compound & space group & functional & V/N [Å³/atom] \\
\hline
SrCe2ZnN4 & Cmcm & r2SCAN & 15.6 \\
P$_{2}$RhSr$_{3}$ & Pnma, no. 62 & r2SCAN+rVV10 & 25.6 \\
Mn$_{4}$MoV$_{3}$ & Pmmm, no. 47 & r2SCAN & 13.7 \\
AlNiTi$_{2}$ & I4/mmm, no. 139 & r2SCAN & 14.6 \\
Sc2Mg5Zr & I4/mmm & r2SCAN & 22.5 \\
Tl2BiSbS4 & Imma & r2SCAN+rVV10 & 25.8 \\
Cu$_{4}$ScY$_{5}$ & P4/mmm, no. 123 & r2SCAN & 22.6 \\
Bi$_{2}$Ni$_{2}$Pr & P4/nmm, no. 129 & r2SCAN & 21.8 \\